Computed values

Calculations on the reaction [C4H10O3P]H* + HfCp(NMe2)3 → [C4H10O3P]Hf(C5H5)(NMe2)2* + HNMe2 (HfCp(NMe2)3 = (cyclopentadienyl)tris(dimethylamido)hafnium) at a full inhibitor layer of butylphosphonic acid (bound by BuPO3H2 → PC4H10O3* + ½ H2; 5.4 per nm²), less one molecule per cell, on clean W(110) (1.48 nm² periodic slab model) with r2SCAN+rVV10 (remark: an unconfirmed saddle; the reference layer relaxed to a lower form) yield a length of the reacting H–N bond in the transition-state structure of 1.38 Å, a length of the reacting Hf–O bond in the transition-state structure of 4.11 Å, a length of the reacting O–H bond in the transition-state structure of 1.15 Å and a length of the reacting Hf–N bond in the transition-state structure of 2.20 Å. Calculations on an isolated pair of neutral Li and Ar atoms (lowest electronic state found, relative to the separate atoms) with scalar-relativistic MP2 (remark: not checked against measurements) yield a pair interaction energy at an interatomic distance of 0.05 Å of 11050.0 eV, a pair interaction energy at an interatomic distance of 0.07 Å of 7057.5 eV, a pair interaction energy at an interatomic distance of 0.1 Å of 4208.3 eV, a pair interaction energy at an interatomic distance of 0.125 Å of 2972.8 eV, a pair interaction energy at an interatomic distance of 0.15 Å of 2211.1 eV and a pair interaction energy at an interatomic distance of 0.2 Å of 1360.8 eV.